## Rb₂PbPaSe₄ (P2/m, monoclinic)
r²SCAN+rVV10 results
net spin moment: 0.00 μB per atom